Calculated properties

Task: estimate the GGA-PBEsol result for tetragonal lead titanium oxide [No. 99] (+2.4% uniaxial strain along [100]).
Answer: energy relative to the unstrained cell 2.999 meV/atom and uniaxial stress, positive in tension 3.402 GPa

Task: estimate the PET-MAD-S 1.6 (machine-learned potential) result for hcp cadmium metal (+2.25% uniaxial strain along [11-20], other dimensions held).
Answer: energy relative to the unstrained cell 2.434 meV/atom and uniaxial stress, positive in tension 1.544 GPa

Task: estimate the SevenNet-0+D3(BJ) (machine-learned potential) result for trigonal Ga4TeSe3 [No. 156] (+1% uniaxial strain along [0001]).
Answer: energy relative to the unstrained cell 0.282 meV/atom and uniaxial stress, positive in tension 0.343 GPa

Task: estimate the EAM (force field) result for tetragonal AgCu11Al4 [No. 115] (+1.5% biaxial strain in the (001) plane, other dimensions held) (remark: doubtful: it relaxed to a cell whose proportions differ from the given one's by over 8%).
Answer: energy relative to the unstrained cell 4.066 meV/atom and mean in-plane stress, positive in tension 3.167 GPa

Q: What does PET-OMat-S+D3(BJ) (machine-learned potential) give for B1 scandium mononitride (+3.6% biaxial strain in the (001) plane, other dimensions held)?
A: The energy relative to the unstrained cell is 41.11 meV/atom and the mean in-plane stress, positive in tension is 14.77 GPa.

Task: estimate the GGA-PBEsol result for tetragonal platinum monosulfide (PtS) [No. 131] (-1% biaxial strain in the (001) plane).
Answer: energy relative to the unstrained cell 1.881 meV/atom and mean in-plane stress, positive in tension -1.594 GPa

Q: What does PET-MAD-S 1.6 (machine-learned potential) give for a sheet of WMoS4 (+0.75% biaxial strain in its plane)?
A: The energy relative to the unstrained cell is 1.940 meV/atom and the mean in-plane stress, positive in tension is 1.390 N/m.

Task: estimate the GGA-PBEsol result for monoclinic Ga3AlAs4 [No. 8] (+1% biaxial strain in the (001) plane, other dimensions held).
Answer: energy relative to the unstrained cell 2.316 meV/atom and mean in-plane stress, positive in tension 1.599 GPa

Q: What does PET-OMat-S (machine-learned potential) give for trigonal GaAlSb2 [No. 156] (-1.5% biaxial strain in the (11-20) plane)?
A: The energy relative to the unstrained cell is 4.140 meV/atom and the mean in-plane stress, positive in tension is -1.483 GPa.

Task: estimate the GGA-PBEsol result for monoclinic silver lanthanum tungstate (LaAgW2O8) [No. 12] (-1% biaxial strain in the (001) plane).
Answer: energy relative to the unstrained cell 1.147 meV/atom and mean in-plane stress, positive in tension -1.147 GPa

Task: estimate the LDA result for GeO2 [I-4m2] (+2% biaxial strain in the (100) plane, other dimensions held).
Answer: energy relative to the unstrained cell 2.441 meV/atom and mean in-plane stress, positive in tension 1.142 GPa

Task: estimate the GGA-PBEsol result for a two-dimensional structure of WMo2S4TeSe (+3% biaxial strain in its plane).
Answer: energy relative to the unstrained cell 24.15 meV/atom and mean in-plane stress, positive in tension 4.195 N/m

Q: What does GGA-PBEsol give for monoclinic Sc5Al2N7 [No. 12] (-0.5% biaxial strain in the (001) plane)?
A: The energy relative to the unstrained cell is 0.969 meV/atom and the mean in-plane stress, positive in tension is -2.514 GPa.

Q: What does PET-OMat-S (machine-learned potential) give for cubic cesium lead tribromide [No. 221] (-2% biaxial strain in the (111) plane)?
A: The energy relative to the unstrained cell is 2.098 meV/atom and the mean in-plane stress, positive in tension is -0.380 GPa.

Q: What does PBE+D3(BJ) give for Mo2S3Te [P3m1] (+4.5% uniaxial strain along [0001], other dimensions held)?
A: The energy relative to the unstrained cell is 5.760 meV/atom and the uniaxial stress, positive in tension is 2.071 GPa.

Q: What does SevenNet-l3i5 (machine-learned potential) give for orthorhombic Ag5CuSn2 [No. 25] (+3% uniaxial strain along [100])?
A: The energy relative to the unstrained cell is 1.673 meV/atom and the uniaxial stress, positive in tension is 0.882 GPa.